DFT results

With HSE06, we obtain for Ti on Hf's site next to interstitial O in monoclinic HfO2 [P21/c] (charge +1, spin 1/2, about C1 symmetry, nucleus: Ti with 7 O at 1.88 to 2.28 Å, part of the defect, 2.96 Å from the atom with the most spin) (remark: not checked against measurements) an e²qQ/h of ⁴⁷Ti of 10.6 MHz and an asymmetry parameter of the electric-field-gradient (EFG) tensor of 0.69. Calculations on a substrate-free ZrO₂ film 6 cation layers thick, cut parallel to the (101) plane of the tetragonal P42/nmc crystal (indexed on a 3.6 × 3.6 × 5.2 Å cell, bare, doped with 1 Y for Zr and 1 interstitial H per 45 Å² cell, dopants in the middle layers) with r2SCAN+rVV10 (remark: not checked against measurements; the doped film is only metastable) yield a mean Δ bond vector, doped vs undoped, cation layer 1 from the surface, symmetrized over both faces of 0.15 Å, a mean Δ bond vector, doped vs undoped, cation layer 2 from the surface, symmetrized over both faces of 0.13 Å and a mean Δ bond vector, doped vs undoped, cation layer 3 from the surface, symmetrized over both faces of 0.20 Å. Calculations on Sn interstitial in a-LaAlO₃ (charge state +2, averaged over the lowest-energy site in each cell) with r2SCAN (remark: this method missed its lab check; a learned potential made the glass) yield a NN distance around Sn of 2.05 Å. With rev-vdW-DF2, we obtain for the band of the Hf-O stretch of OH bonded to Hf (one mode per cell) at the reacting site before the step O-HfCl2(OH)* + H2O → O-HfCl(OH)2* + HCl (earlier: HfCl4 binds at O-H and loses Cl as HCl, then H2O replaces the grafted group's Cl with OH, releasing HCl) on hydroxylated α-cristobalite SiO₂(101) (single silanols, 4.9 OH/nm²) (lateral cell size 1.6 nm²) an average bond length for the stretching mode of 2.004 Å. Calculations on Ge (Fd-3m) with Zn on 0.781% of the Ge sites (3.4×10²⁰ cm⁻³) (periodic array of neutral dopants, at the undoped r2SCAN lattice, no spin-orbit coupling, conduction band edge taken at L) with LAK on r2SCAN geometries (remark: not checked against measurements) yield an E_VBM − EF (pristine host, rigid bands, equal hole concentration) of 0.322 eV and a g(EF) of the undoped host in the rigid-band model at equal hole concentration of 3.5e+21 per eV per cm³. Calculations on Ti₂AlN [P6₃/mmc] (MAX phase, (0001)[1-100] shear, other stresses relaxed) with r2SCAN yield a strain along the plane normal under 13.1% shear of 1.6 %, a strain along the plane normal under 13.6% shear of 1.7 % and a strain along the plane normal under 14% shear of 1.8 %. With r2SCAN+rVV10, we obtain for atomic F on a single PtS₂ sheet (1T polytype, isolated adatom) a dTS(ad–S), shortest, lowest-barrier hop of 2.22 Å, a hTS of the easiest hop (zero at the clean surface's outermost atom) of 1.29 Å, a Bader charge at the transition state of the lowest-barrier hop of -0.52 e and an adatom local spin magnetic moment, magnitude, by Hirshfeld analysis at the saddle of the minimum-barrier hop of 0.28 Bohr magnetons. With PBEsol on rescaled r2SCAN geometries, we obtain for a free-standing 0.68 nm thick (11-20) film of ruthenium metal [P6₃/mmc] (5-atomic-layer slab, ordered N adsorption on the top side at a coverage of 5 × 10¹⁴ atoms/cm², conduction along [1-100] at 300 K) (remark: not checked against measurements; functionals differ widely on its moments) a G_ball/W of 5.97 G₀/nm, a ballistic conductance per unit cross-sectional area of 0.687 ×10¹⁵ S/m², a specific ballistic conductance (G/A) divided by its bulk value of 0.485, a σ/σ_bulk in the constant relaxation time approximation with τ = τ_bulk of 0.159 and a ballistic conductance relative to the clean film along the same crystal direction of 0.837. With HSE06-D3(BJ)//r2SCAN+rVV10, we obtain for the ligand transfer F* + B(CH3)3 → CH3* + BF(CH3)2, which hands CH3 to the added Zr atom (originally bonded to 6 F) on (100) surface of β-ZrF₄ with one ZrF₄ unit added (lateral cell area of 1.54 nm²) (remark: r2SCAN+rVV10 missed its lab check on barriers; a lower path may exist) an activation barrier relative to the adsorbed state of 0.59 eV, an ETS relative to the separated reactants of 0.28 eV, a reverse activation energy from the adsorbed products of 0.07 eV and an effective activation energy Ea,eff (largest uphill climb from any state to a later one, desorption included) of 1.09 eV. With r2SCAN, we obtain for yttrium-doped cubic SrTiO₃ (space group Pm-3m), 6.25% Sr-site substitution, 1.0×10²¹ cm⁻³ (host at its undoped r2SCAN lattice constants, with an ordered array of neutral impurities) (remark: not checked against measurements; forms that distort the whole host were lower) a change in Fermi level penetration into the conduction band caused by the spin–orbit interaction (undoped host, rigid-band model, matched electron concentration) of 0.010 eV. Calculations on an O atom (bonded to 1 In, 1 Ga and 1 Zn; 3.47 Å from the defect) at an O vacancy (charge +2; the missing O was bonded to 2 In and 2 Ga; nearest metals In at 2.2 Å, Ga at 2.3 Å, Ga at 2.4 Å, In at 2.7 Å and Ga at 3.3 Å) in InGaZnO₄ with an amorphous structure with r2SCAN (remark: such values missed their lab check; a learned potential made the glass; the sign means little, as η is near 1) yield a ¹⁷O C_Q of -4.34 MHz and an EFG tensor asymmetry of 0.98. Calculations on the etch step (*N)2(*NH)SiBr + H2O(g) → (*N)2(*NH)Si(OH) + HBr(g) (H2O replacing Br) on β-Si3N4(0001) with 6.0 NH2 and 6.0 NH per nm² (1.50 nm² cell) with HSE06-D3(BJ)//r2SCAN+rVV10 with a ωB97M-V cluster correction (remark: r2SCAN+rVV10 missed its lab check on barriers; the saddle may be that of another motion) yield an activation barrier relative to the adsorbed reactants of 1.61 eV, an ETS (relative to separated reactants) of 1.14 eV and a reverse activation energy relative to the adsorbed products of 1.45 eV. With r2SCAN on PBEsol geometries, we obtain for randomly placed Nb atoms on Cu sites in copper [Fm-3m] (12.0 for every 100 atomic sites of the perfect crystal) an approximate percentage of the projected density of states at EF on Cu atoms of 62 % and an approximate percentage of the projected density of states at EF on Nb atoms of 38 %. Calculations on the uncharged aqueous species [Hg(C₂H₄NO₂)(OH)(H₂O)] (distorted seesaw, singlet, ligand bound by 1 amine N and 1 carboxyl O; ligand, in any protonation state: glycinate) with B3LYP-D4/C-PCM with no outer waters yield a highest harmonic vibrational frequency of 3844 cm^-1. With r2SCAN on r2SCAN+rVV10 geometries, we obtain for a free-standing (-111) slab of monoclinic (P21/c) Hf₀.₅Zr₀.₅O₂ with 6 cation layers (Hf and Zr in alternate planes, bare, doped with 1 N for O and 1 F for O per 44 Å² cell, dopants in the second cation layer) (remark: not checked against measurements) a N solution energy with HF and NH₃ as sources and H₂O as sink of 1.540 eV per N and a ΔE_vac(doped) − ΔE_vac(undoped) with ΔE_vac taken as dopant-side face minus far face of 0.09 eV. Calculations on Si-N bond breaking by H2O (H₃PO₄-assisted, aqueous, Si3N4 cluster model SiF₃-NHSi(OH)₃) (associative pathway, 3 additional explicit waters, etchant concentration 1 mol/L) with PBE0-D3(BJ)/SMD//B3LYP-D4 (remark: this method missed its lab check) yield a Gibbs energy of the third reaction intermediate (adduct) minus the summed Gibbs energies of the individual reactants at 25 °C of -30.6 kJ mol⁻¹, a G_rel of the 4th intermediate (adduct, 25 °C, separated reactants as reference) of -20.8 kJ mol⁻¹, a G_rel of the 5th intermediate (adduct, T = 25 °C, referenced to separated reactants) of 20.3 kJ mol⁻¹, a Gibbs energy of the sixth activated complex (Si-O cleavage) minus the summed Gibbs energies of the isolated reactants at 25 °C of 25.6 kJ mol⁻¹, a Gibbs free energy of intermediate 6 (adduct) relative to the separated reactants at 25 °C of -17.1 kJ mol⁻¹ and a relative free energy of TS7 with respect to the isolated reactants (Si-N bond scission, at 25 °C) of -6.9 kJ mol⁻¹. With DD-r2SCAN, we obtain for a substitutional Bi impurity at the Y site in cubic yttria (6-fold O-coordinated Y site, mean distance 2.28 Å, total magnetic moment 1 μB for q = -3 and 0 μB for q = -4) (remark: one charge is never the lowest (negative U); it has rearranged away from the named sites; the same atoms are lower as another defect; such barriers missed their lab check, and real ones can be far lower) a classical activation energy for electron capture at charge -3, from the CC diagram of 0.01 eV and a Marcus barrier height for electron trapping at the defect with charge -3 of 0.01 eV. With RPBE on rescaled r2SCAN geometries, we obtain for an additional B atom in a-Ti₃₇Al₂₇C₃₆ (in one cell, at the highest saddle of the easiest endless path, with nearby atoms Al 2.01, Al 2.03, Al 2.20, Al 2.29, Ti 2.29 Å away, without zero-point energy) (remark: not checked against measurements; a most stable site has a host atom moved to another place, and a lower one may have been missed; for H in metallic glasses such barriers are mostly above the measured ones; a learned potential made the glass) an activation energy for diffusion of 2.39 eV. With PBEsol on HSE06 geometries, we obtain for a defect pair of a substitutional Hf impurity at the La site and a substitutional Hf impurity at the La site in A-lanthana (charge -1, spin 1/2, about C1 symmetry, nucleus: Hf with 5 O at 2.05 to 2.16 Å, part of the defect, 7.63 Å from the atom with the most spin) (remark: this charge is never the stable one; the cell is far too small for this state) a Voronoi atomic spin population ρ of 0.003 electrons. Calculations on acetylacetonate loss Ir(acac)(CO)₂* → Ir(CO)₂* + acac* over Ir(211) carrying a preadsorbed H layer of 5.5 per nm² (1.82 nm² cell, acac: acetylacetonate) with harmonic transition-state theory on RPBE//rev-vdW-DF2 (remark: may be too fast, as any rise to the separated fragments isn't counted) yield a log10 of the reactive uptake coefficient at 300 °C, excluding site blocking by the layer of -2.2. Calculations on a defect pair of a B-on-N antisite and a substitutional C impurity at the N site in h-boron nitride [P6₃/mmc] (expt. lattice, Q = +1) with r2SCAN (remark: such values missed their lab check) yield an initial-state N 1s BE shift vs. pristine bulk (one atom, 3.6 Å from defect center) of 1.29 eV and an initial-state N 1s BE shift vs. pristine bulk (one atom, 3.7 Å from defect center) of 1.50 eV. With optB88-vdW on rev-vdW-DF2 geometries, we obtain for an ordered monolayer of the carboxylic acid C7HF5O2 (R-COOH → RCOO* + H*, R = pentafluorophenyl, H* on a surface anion) on bare m-ZrO₂(-111) surface (molecular coverage 2.25 nm⁻², 1 per periodic cell) (remark: this kind of calculation missed its lab check; such changes were mostly too negative) a coating-induced work function change Δφ from the vacuum level shift under flat-band conditions of -0.37 eV. Calculations on EtOH adsorbed on hydroxylated MgO(111), with 13.1 bridging OH per nm² (coverage 1.09 per nm², intact) with RPBE-D3//r2SCAN+rVV10 (remark: not checked against measurements) yield an adsorption energy, defined as E(adsorbate/surface) − E(surface) − E(free adsorbate) of -0.69 eV. With PBEsol + Landauer transport, we obtain for Si at the Σ5 (210)[001] symmetric tilt grain boundary in fcc Al (substituting for Al, 2.8 solute atoms per nm²) (remark: the same calculation in r2SCAN missed its lab check on pure metals' clean boundaries; may not be converged) a segregation-induced change in GB specific resistance of -0.008 fΩ m², a RA of 0.378 fΩ m², an average reflection probability R of 36.1 % and an area-normalized Landauer conductance of 0.9537 ×10¹⁵ S/m².